Calculated properties

gas-phase ligand exchange Ni(EtCp)2 + AlCl3 → Ni(EtCp)Cl + Al(EtCp)Cl2; ωB97X-D3(BJ); Ni–C bond distance (reacting bond, first reactant) 2.18 Å; Ni–C Mayer bond order in the first reactant (reacting bond) 1.85; atomic charge of Ni in the first reactant from Hirshfeld population analysis 0.22 e; bond distance d(Al–Cl) (reactant 2, reacting bond) 2.07 Å; MBO(Al–Cl) for the reacting bond in the second reactant 1.27; Hirshfeld charge at the Al center of the second reactant 0.54 e